A neutral In vacancy in Sc4InGaN2 in P-6m2 (32-atom cell, from the pure elements) was studied in BEEF-vdW (remark: doubtful: it includes the strain energy of another functional's geometry), where its formation energy equals 1.9 eV.

Va(Se)^{×} (next to 1 Ge, 2 In and 1 Sn) in rhombohedral SnGeIn4Se8 in R3m (28-atom cell, μ_i = μ_i(pure element)) was studied in PBEsol, where its formation energy equals 1.0 eV.

Within LDA, a neutral Cu interstitial in ScCuSnS3 in P21/m (36-atom cell, from the pure elements) (remark: doubtful: it includes the strain energy of another functional's geometry) is found to have a formation energy of 0.6 eV.

Within r2SCAN, W(Mo)^{×} in trigonal Al3MoW2N6 in P3m1 (48-atom cell, μ_i = μ_i(pure element)) (remark: doubtful: the cells may differ in a second way, such as a distortion that only some of them made, so their differences needn't come from the stated change) is found to have a formation energy of 0.0 eV.

Within r2SCAN, P(Al)^{×} (site 1 of 2) in rhombohedral Al2InBP4 in R3m (32-atom cell, μ_i = μ_i(pure element)) is found to have a formation energy of 3.2 eV.

Within LDA, Va(Ti)^{×} in tetragonal Al2Ru4TaTi in P4/mmm (32-atom cell, μ_i = μ_i(pure element)) (remark: doubtful: it includes the strain energy of another functional's geometry) is found to have a formation energy of 5.7 eV.

O(i)^{×} in cubic Al6CuAg in Fm-3m (32-atom cell, μ_i = μ_i(pure element)) was studied in PBEsol, where its formation energy equals -3.5 eV.

Within r2SCAN, Va(Sb)^{×} in orthorhombic ordered LaAs0.8Sb0.2 in Immm (50-atom cell, μ_i = μ_i(pure element)) is found to have a formation energy of 2.9 eV.

Va(Pt)^{×} (site 2 of 3) in tetragonal AlGa3Pt4La2 in P-4m2 (30-atom cell, μ_i = μ_i(pure element)) was studied in WC (remark: doubtful: it includes the strain energy of another functional's geometry), where its formation energy equals 1.6 eV.

Va(Se)^{×} (site 8 of 10) in rhombohedral MoNb2Ta2Se10 in R3m (45-atom cell, μ_i = μ_i(pure element)) was studied in rVV10, where its formation energy equals 2.3 eV.

Within r2SCAN+D4+SOC, Va(Ga)^{×} (site 1 of 4) in triclinic ordered Ga0.7Al0.3 in P-1 (in the gallium-rich limit, using a cell of 30 atoms) (remark: doubtful: it includes the strain energy of another functional's geometry) is found to have a formation energy of 0.0 eV.

Va(Pt)^{×} in tetragonal GaCuPt2 in I4/mmm (32-atom cell, μ_i = μ_i(pure element)) was studied in r2SCAN+SOC, where its formation energy equals 1.4 eV.